{"compound": "Bi2Te2Se", "system": "sheet, two layers, parallel, Te over Bi", "method": "PBE+D3(BJ)", "valence band maximum below the vacuum level [eV]": 5.1}